Formula; Space group; System; Functional; Remark; Result
cubic Ti4Mn2N; No. 227; -; r²SCAN; -; "local magnetic moment on Mn 2.80 μB; local magnetic moment on N 0.09 μB"
orthorhombic Sc2GeS4; No. 62; (102) face, terminated by Ge over 2 S; r²SCAN; -; "lowest empty surface level below the bottom of the conduction band 0.52 eV; scalar surface stress ½ Tr f (positive if tensile) 0.4 N/m"
4H-SiC; No. 186; vacancy–arsenic complex (VSi–AsSi); r²SCAN; "As_Si–v_Si(+1) can rearrange into a lower defect; As_Si–v_Si(0) can rearrange into a lower defect; As_Si–v_Si can rearrange into a lower defect"; E(+1/0) - E_VBM 0.42 eV
rhombohedral CdSnAsP; No. 160; (0001) face, terminated by As over Sn; r2SCAN+rVV10; -; vacuum work function 5.42 eV
cubic RuSeS; No. 198; (110) face, terminated by S over Ru2SeS, from the bulk band edges; r²SCAN; -; valence band maximum below the vacuum level 5.46 eV
orthorhombic Ta2Pd3Se8; No. 55; -; r2SCAN with HSE06 band edges; -; n-type Fermi-level limit below the conduction band edge -0.87 eV
tetragonal BeZnGe2As4; No. 82; vacant germanium site (VGe), crystallographic site 2b, atomic coordinates (0, 0, 0.5); r2SCAN with HSE06 band edges; further charges may be stable; "ZPL energy for hole capture by the -3 charge state 0.83 eV; Franck–Condon shift for hole capture at charge -3 0.09 eV; avg. phonon energy (h⁺ capture at q = -3) 24 meV; Huang–Rhys factor (lower bound) for hole capture in the -3 charge state 3.9; classical nonradiative hole-trapping barrier (defect charge -3 before capture) 1.46 eV; Eem (radiative h⁺ capture, initial charge -3) 0.74 eV"
monoclinic MgCd2Te3; No. 9; promethium on the cadmium site (PmCd), Wyck. 4a, frac. coords. 0.0 0.25 0.5; HSE06; 4f levels left out; "E(+1/0) - E_VBM 2.12 eV; E_CBM - E(+1/0) 0.02 eV"
rhombohedral BaSrO2; No. 166; fluorine on the oxygen site (FO), Δμ at the growth limit of lowest defect ΔHf; r2SCAN with HSE06 band edges; -; "formation energy at the VBM for charge state +1 -3.29 eV; formation energy at the VBM for charge state 0 0.70 eV"
orthorhombic Y3Rh; No. 62; (001) face, terminated by Rh over Y; r²SCAN; -; surface energy σ 1.17 J/m²
chalcopyrite MgSnP2; -; vacant phosphorus site (VP); r2SCAN with HSE06 band edges; -; "number of unpaired electrons (q = +1) 0.00; number of unpaired electrons (q = 0) 1; number of unpaired electrons (q = -1) 0.00"
cubic MgCd3Te4; No. 215; cadmium self-interstitial (Cd_i); r2SCAN+rVV10 with HSE06 band edges; further charges may be stable; "number of unpaired electrons (q = +2) 0.00; number of unpaired electrons (q = +1) 1; number of unpaired electrons (q = 0) 0.00"